First-principles data

monoclinic As2Se3 in P21/c, C on Se's site, on the 4e site with 2 As neighbours at a mean 2.41 Å
functional: r2SCAN+rVV10
d_min(C–Se), q = +2: 1.98 Å
magnitude of the C displacement from its lattice site for defect charge +2: 1.89 Å